DFT results

HSE06 on r²SCAN geometries run on amorphous In-Ga-Zn oxide (In:Ga:Zn = 5:1:3), O atom (bonded to 2 In and 2 Zn; 3.44 Å from the defect) at an O vacancy holding two H (charge 0; as two H on metals; the missing O was bonded to 2 In and 2 Zn; nearest metals In at 2.1 Å, Zn at 2.3 Å, In at 2.4 Å, Zn at 2.6 Å and Zn at 3.7 Å) (remark: such values missed their lab check; a learned potential made the glass) finished: quadrupole coupling C_Q of ¹⁷O = -1.25 MHz
ωB97X-D3(BJ) run on gaseous Mg(tBu)2, name: bis(tert-butyl)magnesium finished: Mg-C distance (center to ligand) = 2.113 Å, C-Mg-C angle = 180 degrees
harmonic transition-state theory on RPBE//rev-vdW-DF2 run on reaction H2* → 2 H* on Al/Ir-terminated IrAl(110) precovered with 3.9 Al per nm², surface cell area 1.02 nm² finished: log10 of the forward rate constant in s⁻¹ (200 °C) = -3.2, log10 of the forward rate constant in s⁻¹ (300 °C) = -1.0, log10 of the forward rate constant in s⁻¹ (400 °C) = 0.6, log10 of the backward rate constant in s⁻¹ (300 °C, per site at unit coverages) = -9.7, log10 of the reaction probability per collision from the gas (300 °C) = -13.4
HSE06 hybrid DFT run on GaSb, chromium-on-gallium substitution (Cr(Ga)), lowest-energy configuration for each charge state (remark: not checked against measurements) finished: transition level above valence band (0/-1) = 0.19 eV, pressure coefficient of the transition level's height above the valence band (0/-1) = 8 meV/GPa, pressure coefficient of the transition level's depth below the conduction band (0/-1) = 145 meV/GPa
rev-vdW-DF2 run on the reaction BH2OC(CH3)(CHC(CH3)(O))* → acac* + BH2* on Mo(110), acac: acetylacetonate (remark: this method missed its lab check; a lower, chelated state may have been missed) finished: activation barrier from the adsorbed reactant = 0.53 eV
LAK on r²SCAN geometries run on amorphous In2O3, O atom (bonded to 4 In; 3.01 Å from the defect) at an O vacancy (charge 0; the missing O was bonded to 4 In; nearest metals In at 1.8 Å, In at 1.9 Å, In at 2.2 Å, In at 2.9 Å and In at 3.5 Å) (remark: such values missed their lab check; a learned potential made the glass; it may ionize in a larger cell) finished: quadrupole coupling C_Q of ¹⁷O = 1.95 MHz
HSE06 ΔSCF on r²SCAN geometries run on amorphous indium gallium zinc oxide with an atomic ratio of In:Ga:Zn = 10:1:1, O atom (neighbours Ga at 1.84 Å (which has 4 O), Zn at 1.91 Å (4 O), In at 2.13 Å (5 O), In at 2.51 Å (6 O); 2.54 Å from the defect) at an O vacancy with one H 2.5 Å away (charge -1; as H on metal; the missing O was bonded to 2 In and 1 Ga; the metals nearest to the vacant site are In at 1.4 Å, Ga at 1.6 Å, In at 2.2 Å, In at 3.2 Å and In at 3.5 Å) (remark: not checked against measurements; a learned potential made the glass; metals trap two of the electrons, and in HSE06 such forms are almost never as stable as charge +1; without the cell's charged background, about 0.2 eV higher per unit of positive charge) finished: core-level O 1s binding-energy shift (relative to its element's mean in the defect-free film) = 0.18 eV
r²SCAN+rVV10//rev-vdW-DF2 run on the reaction Ru(acac)3* → Ru(acac)2* + acac* on Ru(10-15) precovered with 5.9 Al per nm², 1.69 nm² cell, acac: acetylacetonate (remark: the same calculation in rev-vdW-DF2 missed its lab check on clean surfaces' barriers; a lower path, on which other bonds change too, may exist; the clean surface was searched harder than the layer; it binds differently on the clean surface) finished: energy of the transition state less that on the clean surface, both relative to the gas = 4.19 eV
r2SCAN meta-GGA run on amorphous In-Ga mixed oxide with a molar In-to-Ga ratio of 1:2, Ga atom (bonded to 4 O; 3.63 Å from the defect) at interstitial H (charge -1; as a hydroxyl; nearest metals Ga at 2.4 Å, In at 2.7 Å, Ga at 2.8 Å, Ga at 3.1 Å and Ga at 3.2 Å) (remark: not checked against measurements; a learned potential made the glass; metals trap two of the electrons, and in HSE06 such forms are almost never as stable as charge +1; includes a lasting rearrangement of the glass; without the cell's charged background, about 0.2 eV higher per unit of positive charge; with the core hole its sign may differ) finished: initial-state Ga 1s binding-energy shift (relative to its element's mean in the defect-free film) = -0.20 eV, initial-state Ga 1s binding-energy shift (relative to the same atom without the defect) = 0.00 eV
optB88-vdW on rev-vdW-DF2 geometries run on clean Co(0001) single-crystal surface, ordered monolayer of the carboxylic acid C19H38O2 (R-COOH → RCOO* + ½ H2, R = octadecyl) (remark: this kind of calculation missed its lab check) finished: packing density with the lowest energy per molecule (out of 3.81, 4.76 and 5.44) = 5.44 molecules/nm²
rev-vdW-DF2 run on reaction Rh(EtCp)(cod)* → Rh(cyclo[CH2CH2CHCHCH2CHCHCH])(EtCp)* + H* on Rh(111) precovered with 7.6 O per nm², 1.57 nm² cell, cod: 1,5-cyclooctadiene (remark: the layer has a lower arrangement that the search missed; the layer rearranges into a higher form than its reference, and a lower one may exist; the search may have missed a lower arrangement of the layer) finished: C-H distance in the transition state (breaking bond) = 1.55 Å, magnitude of the transition state's imaginary frequency (rigid slab) = 841 cm-1, net Bader charge on the adsorbate in the transition state = 0.50 e, zero-point correction to the forward barrier = -0.22 eV
r2SCAN meta-GGA run on InP, phosphorus–tin defect pair (P(In)–Sn(In)), charge +1, Cs symmetry, local vibrational mode: the 10th highest of 11, in a phonon gap (remark: its lab check passed, but had no case like this) finished: harmonic wavenumber = 191 cm-1
HSE06 hybrid DFT run on O vacancy with added S near the amorphous HfO2/amorphous In2O3 interface, 5.4 Å deep in a-HfO2, measured from interface 1 (remark: one site in one model; a metastable level; the defect moves or rebonds away from this site; a nearby site is lower; a lower state of another sort isn't counted; includes a wider rearrangement of the stack; an unsure charge correction; its depth differs with its charge; this method missed its lab check) finished: transition level above valence band of amorphous In2O3 (+5/+4) = 1.05 eV
harmonic transition-state theory on RPBE//rev-vdW-DF2 run on surface decomposition of AlClI2* to AlI2* + Cl* on the Al termination of NiAl(100) (remark: an adsorbate has partly split) finished: log10 of the backward rate constant in s⁻¹ (300 °C, per site at unit coverages) = 8.2
r2SCAN meta-GGA run on amorphous In-Ga oxide (In:Ga = 1:1), O atom (bonded to 3 In; 3.85 Å from the defect) at interstitial H (charge -1; as H on metal; nearest metals Ga at 1.7 Å, In at 1.8 Å, Ga at 2.7 Å, In at 3.1 Å and Ga at 3.3 Å) (remark: not checked against measurements; a learned potential made the glass; usually not the lowest form at this charge; includes a lasting rearrangement of the glass; without the cell's charged background, about 0.2 eV higher per unit of positive charge; with the core hole its sign may differ) finished: initial-state O 1s binding-energy shift (relative to its element's mean in the defect-free film) = -0.29 eV, initial-state O 1s binding-energy shift (relative to the same atom without the defect) = -0.01 eV
PBEsol at r²SCAN's lattice run on GaN, manganese–sulfur defect pair (Mn(Ga)–S(N)), Cs-symmetric defect, net charge 0 finished: mean distance from S to 3 Ga neighbours (for the defect's S) = 2.239 Å
r²SCAN+rVV10 with PBEsol's Born charges and ε∞ run on rs-CaO (16-f.u. supercell, 4 Ca replaced with Ba), one stress-free quasi-random supercell, space group: P1, pseudocubic axes: a ≤ b ≤ c, single domain, temperature: 0 K, strain: fixed (remark: not checked against measurements) finished: permittivity between fields of ±1 MV/cm (along a) = 24.9, polarization induced by 1 MV/cm (along a, in the stiffer sense) = 2.09 μC/cm², energy density stored at 1 MV/cm (along a, in the stiffer sense) = 1.04 J/cm³, polarization induced by 1 MV/cm (along a, in the softer sense) = 2.14 μC/cm², energy density stored at 1 MV/cm (along a, in the softer sense) = 1.07 J/cm³
ωB97X-D3(BJ) run on bimolecular gas-phase exchange MoO2Cl2 + BBr3 → MoO2BrCl + BBr2Cl finished: transition-state entropy at 298 K and 1 bar (relative to the separated reactants, singlet path, step 1 of 2) = -173.0 J/(mol K), zero-point contribution to the transition-state enthalpy (relative to the separated reactants, singlet path, step 1 of 2) = 0.8 kJ/mol
DFT (PBEsol) run on cubic Al3Sc (Pm-3m, no. 221), Mo randomly substituted for Sc, 2.9 defects per 100 lattice sites, i.e. 12% of the Sc sublattice finished: shortest distance from Mo to the nearest Mo = 4.31 Å, shortest distance from Mo to the nearest Sc = 3.86 Å, shortest distance from Mo to the nearest Al = 2.65 Å, shortest distance from Sc to the nearest Sc = 3.99 Å, shortest distance from Sc to the nearest Al = 2.82 Å, shortest distance from Al to the nearest Al = 2.68 Å
PBEsol on r²SCAN geometries run on PtAl2 (Fm-3m), In migration by the vacancy mechanism, on Al's site, paired with a vacancy of Al, rich limits set by the pure elements or spontaneous vacancies, ignoring other compounds (remark: the same calculation in r2SCAN missed its lab check; diffusion in real samples may be far faster) finished: activation energy of diffusion with equilibrium vacancies (Pt-rich) = 1.96 eV, activation energy of diffusion with equilibrium vacancies (Al-rich) = 3.25 eV
r2SCAN meta-GGA run on orthorhombic TiSi2 (Fddd, no. 70), freestanding 1.07-nm-thick (001)-oriented thin film, lattice parameters ordered a < b < c, thickness 5 atomic layers, top face covered with an ordered layer of adsorbed chlorine at 5.1 atoms/nm², [100] transport at 300 K (remark: not checked against measurements) finished: ballistic conductance per width (Fermi level shifted by -0.2 eV) = 6.80 G₀/nm, ballistic conductance per width (Fermi level shifted by -0.1 eV) = 5.89 G₀/nm, ballistic conductance per width (Fermi level shifted by +0.1 eV) = 5.54 G₀/nm, ballistic conductance per width (Fermi level shifted by +0.2 eV) = 6.50 G₀/nm
HSE06 ΔSCF on r²SCAN+rVV10 geometries run on bare monoclinic-phase HfO2 (001) substrate, surface Hf atom (bonded to 6 O; 0.8 Å below the adsorbate-free surface's top heavy atom) beside intact adsorbed SiMe3Cl, 0.95 nm⁻² coverage (remark: its lab check passed, but had no case like this; the surface is metastable, as it has a lower form; at best metastable, as a reacted form is lower; a bond of the surface opens; less sure for a transition metal in a compound) finished: core-level Hf 4f7/2 binding-energy shift (relative to the substrate's own line) = -0.21 eV
r²SCAN+rVV10 run on bare Ge(100), with buckled dimers (p(2×2)), surface Ge atom (bonded to 3 Ge, and to C of the adsorbate; 0.5 Å below the adsorbate-free surface's top heavy atom) beside intact adsorbed MgCp2, coverage 0.78 per nm² (remark: partly dissociated, with a bond stretched by over 18%) finished: shortest bond length Ge-Ge = 2.48 Å, longest bond length Ge-Ge = 2.49 Å, bond length Ge-C (to the adsorbate) = 2.13 Å
r²SCAN on HSE06 geometries run on HfZrO4 (Pc, no. 7), silicon–tungsten defect pair (Si(Hf)–W(Hf)), polar orthorhombic phase, Hf and Zr in alternate (001) planes, charge 0, spin 1, about C1 symmetry, nucleus: Si with 4 O at 1.65 to 1.70 Å, part of the defect, 4.15 Å from the atom with the most spin (remark: the isotropic part lacks core polarization) finished: isotropic ²⁹Si hyperfine coupling a = -0.91 MHz, axial ²⁹Si hyperfine coupling b (A∥ = a + 2b) = -0.27 MHz